Calculated properties

[r²SCAN+SOC] orthorhombic Hf3 In2 Ir6 Mg1 in Immm (remark: doubtful: it includes the strain energy of another functional's geometry): enthalpy of mixing ΔH_mix from the Fm-3m end members MgHfIr2 and InHfIr2 = 13.09 meV per atom